Calculated properties

Ti3Ru2PtFe3Al3 (Imm2) by vdW-DF-cx (remark: doubtful: it includes the strain energy of another functional's geometry) -> mixing energy relative to TiRuFeAl and TiPtFeAl in the F-43m structure -53.63 meV/atom